MgScInAl (Pmmm)
functional: DFT (r2SCAN)
volume: 20 Å³/atom

tetragonal Al3Cr4Hf (#123)
functional: DFT (r2SCAN)
bulk modulus: 125 GPa

rhombohedral HgAsP (#160)
functional: DFT (r2SCAN)
volume: 26 Å³/atom

orthorhombic Nb3C4 (#71)
functional: hybrid DFT (HSE06)
remark: without LO-TO splitting
highest zone-center phonon: 1394 cm-1

cubic K4HF3 (#221)
functional: DFT (PBEsol)
static dielectric constant: 7

D022 Al3Nb (#139), +2% biaxial strain in the (110) plane
functional: hybrid DFT (HSE06)
computed band gap: 0.0 eV
observed: unstrained Al3Nb (tI8 (Al3Ti type), I4/mmm): band gap = 0 eV (a metal, no gap)

trigonal In3AsSb2 (#164), +1.6% uniaxial strain along [0001]
functional: hybrid DFT (HSE06)
density of states within about 0.4 eV of the Fermi level: 0.430 states/eV per atom

tetragonal MnNaAs (#129), at 4.5 GPa
functional: PET-OMat-S (machine-learned potential)
elastic constant C44: 27.98 GPa
Poisson's ratio (Hill average): 0.285
longitudinal speed of sound in a polycrystal: 4.579 km/s
transverse speed of sound in a polycrystal: 2.513 km/s
elastic Debye temperature: 324.8 K

SrSn3Ti4O12 (Amm2)
functional: B1WC
computed band gap: 2.4 eV

orthorhombic AlGa5P4Sb2 (#25)
functional: DFT (r2SCAN)
computed smallest direct gap: 0.703 eV

orthorhombic Al6NiRhCo4 (#44), +1% uniaxial strain along [001], other dimensions held
functional: DFT (r2SCAN)
density of states within about 0.4 eV of the Fermi level: 0.349 states/eV per atom
spin polarisation near the Fermi level: 36.77 %
largest spin moment on one atom: 0.717 μB

trigonal Cu5Pt4Co3 (#156)
functional: AM05
density of states within about 0.4 eV of the Fermi level: 0.757 states/eV per atom
spin polarisation near the Fermi level: -33.13 %
largest spin moment on one atom: 1.753 μB